Formula & Symmetry & System & Functional & Upper cut-off frequency enclosing 50% of the integrated spectral thermal conductivity κ(ω) [1/cm] & Upper cut-off frequency enclosing 90% of the integrated spectral thermal conductivity κ(ω) [1/cm] \\
\hline
Hf(SO$_{4}$)$_{2}$ (hafnium disulfate) & No. 62 & for T = 300 K & r²SCAN & 53 & 271 \\
AlIn$_{2}$Sb$_{3}$ & No. 119 & for T = 300 K & r²SCAN+rVV10 & 31 & 75 \\
CrS$_{2}$ (chromium disulfide) & No. 160 & for T = 600 K & r²SCAN+rVV10 & 106 & 192 \\
MgO$_{8}$S$_{2}$Sr & No. 148 & for T = 600 K & r²SCAN & 71 & 317 \\
Mg$_{2}$MnSe$_{3}$ & No. 44 & for T = 300 K & r²SCAN+rVV10 & 40 & 92 \\
MgO$_{6}$Rh$_{2}$Sn & No. 146 & for T = 300 K & r²SCAN & 75 & 145 \\
wurtz-stannite Cu$_{2}$MnS$_{4}$Si & - & for T = 600 K & r²SCAN & 38 & 63 \\
N$_{8}$Ti$_{7}$V & No. 225 & for T = 600 K & r²SCAN & 149 & 195 \\
Mg3Fe2O7 & Cmc21 & at 600 K & r²SCAN+U & 79 & 355 \\
I-copper tungsten sulfide & - & for T = 300 K & r²SCAN+rVV10 & 46 & 109 \\
YNbO$_{4}$ (yttrium orthoniobate) & No. 141 & for T = 300 K & r²SCAN & 76 & 245 \\
O$_{6}$TiV$_{2}$ & No. 8 & for T = 300 K & r²SCAN+U & 71 & 219 \\